LAK on r2SCAN geometries gives an O atom (bonded to 1 In, 1 Ga and 1 Zn; 3.91 Å from the defect) at an O vacancy holding two H (charge +2; as one H on metal and a hydroxyl; the missing O was bonded to 1 In, 1 Ga and 1 Zn; nearest metals Ga at 2.1 Å, Zn at 2.5 Å, In at 2.7 Å, Zn at 3.3 Å and Ga at 3.5 Å) in amorphous mixed oxide of indium, gallium and zinc in the atomic proportions 1:3:6 (remark: such values missed their lab check; a learned potential made the glass) an electric quadrupole coupling constant C_Q of the O-17 nucleus of 5.70 MHz.
r2SCAN+rVV10 gives a surface Al atom (bonded to 3 O, and to F of the adsorbate; 0.2 Å above the adsorbate-free surface's top heavy atom; one of 2 alike) beside intact adsorbed hexafluoroacetylacetone (enol) on bare α-Al2O3(0001) (coverage 0.73 per nm²) (remark: at best metastable, as a reacted form is lower; a bond of the surface opens) an aluminum–oxygen bond length of 1.70 Å and an aluminum–fluorine bond distance to the adsorbate of 1.98 Å.
r2SCAN+rVV10 with HSE06 band edges predicts that oxygen substituting for tellurium (OTe) in ZnTe (zinc telluride) (remark: a charge may not be stable; such peaks were too low in GaN) has a vertical emission energy for radiative hole capture by the -1 state of 1.51 eV.
RPBE//rev-vdW-DF2 gives CH<sub>3</sub>NCH<sub>2</sub>* → CH<sub>3</sub>NCH* + H* on Al/Ni-terminated NiAl(110) (remark: not checked against measurements) a reaction energy with each species adsorbed separately of -0.05 eV.
scalar-relativistic Hartree-Fock predicts that a single gas-phase pair of neutral Be and Na atoms (ΔE = E<sub>pair</sub> − ΣE_atom, lowest electronic state identified) (remark: not checked against measurements) has an interaction potential at an internuclear distance of 2 Å of 1.555 eV, an interaction potential at an internuclear distance of 2.2 Å of 0.800 eV, an interaction potential at an internuclear distance of 2.4 Å of 0.359 eV and an interaction potential at an internuclear distance of 2.6 Å of 0.119 eV.
r2SCAN + T-matrix and Boltzmann transport gives Ca on C's site in 3C-SiC (F-43m) (charge +3, 1 unpaired electron, Ca relaxed off the site, no free-carrier scattering) (remark: this method missed its lab check on dopants that give free carriers; the defect's scattering is probably a little low; leaves out scattering by the defect's spin or reorientation; may not be converged in the phonon mesh; rough, as it's largely extrapolated to long waves) a k<sub>L</sub> (300 K, defect conc. 1e21 cm⁻³) of 69.0 W/mK.
r2SCAN+rVV10 gives the reaction MoCl5 → MoCl4* + Cl* at a full inhibitor layer of phenol (bound by phenol → C6H5O* + ½ H2; 2.6 per nm²) on pristine Mo(110) (simulation cell cross-section 1.54 nm²) a net Bader charge of the reacting Cl atom at the TS of -0.66 e.
DFT-r2SCAN gives an In atom (with a share of the trapped electrons; neighbours O at 2.21, 2.25, 2.26 and 2.28 Å; nearest metal In at 2.83 Å; 1.59 Å from the defect) at an O vacancy holding one H (charge -1; as H on metal; the missing O was bonded to 3 In and 1 Ga; nearest metals In at 1.6 Å, In at 1.8 Å, In at 2.2 Å, Zn at 3.5 Å and Ga at 3.6 Å) in amorphous InGaZnO4 (remark: not checked against measurements; a learned potential made the glass; metals trap two of the electrons, and in HSE06 such forms are almost never as stable as charge +1; without the cell's charged background, about 0.2 eV higher per unit of positive charge; with the core hole its sign may differ) an In 1s binding energy shift without final-state effects, relative to the In average in the defect-free film of 0.49 eV and an initial-state contribution to the In 1s binding energy shift, referenced to the same atom with no defect present of 0.52 eV.
HSE06 ΔSCF on r2SCAN+rVV10 geometries gives an O atom (bonded to C, and to Zr of the surface; accepting an H bond from O) of intact adsorbed hexafluoroacetylacetone (enol) on ZrO<sub>2</sub>(-111) (monoclinic, clean surface) (adsorption density 0.75 nm⁻²) (remark: not checked against measurements; at best metastable, as a reacted form is lower) a core-level O 1s binding-energy shift (relative to O bonded to C in gaseous Hhfac) of -2.49 eV.
DFT-HSE06 predicts that the silicon–oxygen complex (SiGa–OP) in GaP (gallium phosphide) (charge-state-specific ground-state geometry) (remark: the pair may not be bound; not checked against measurements) has a defect level E(+2/0) − E<sub>v</sub>, hydrostatic strain with ΔV/V₀ = -1.5% of 0.865 eV, a defect level E(+2/0) − E<sub>v</sub>, hydrostatic strain with ΔV/V₀ = +1.5% of 0.990 eV, a defect level (+2/0) above E<sub>v</sub> with -2% biaxial strain in the (001) plane, in the energetically preferred orientation of 0.626 eV, a defect level (+2/0) above E<sub>v</sub> with +2% biaxial strain in the (001) plane, in the energetically preferred orientation of 0.836 eV, a CTL (+2/0) from the valence band edge at -1% strain, [110] uniaxial loading, most favourable orientation of 0.827 eV and a CTL (+2/0) from the valence band edge at +1% strain, [110] uniaxial loading, most favourable orientation of 0.899 eV.
DFT-r2SCAN predicts that an O atom (bonded to 4 In; 3.93 Å from the defect) at interstitial H (charge -1; as a hydroxyl; nearest metals In at 2.6 Å, In at 2.7 Å, In at 2.7 Å, In at 3.2 Å and In at 3.2 Å) in amorphous In2O3 (remark: such values missed their lab check; a learned potential made the glass; it may ionize in a larger cell; metals trap two of the electrons, and in HSE06 such forms are almost never as stable as charge +1; includes a lasting rearrangement of the glass) has an electric quadrupole coupling constant C_Q of the O-17 nucleus of 2.23 MHz and a η (EFG) of 0.40.
rev-vdW-DF2 predicts that cyclo[CCH<sub>2</sub>CH<sub>2</sub>CHCHCHCH<sub>2</sub>CH](ads) + O(ads) → cyclo[CCCH<sub>2</sub>CH<sub>2</sub>CHCHCHCH<sub>2</sub>](ads) + OH(ads) on Rh(211) (remark: not checked against measurements) has a reaction energy with each species adsorbed separately of -0.69 eV.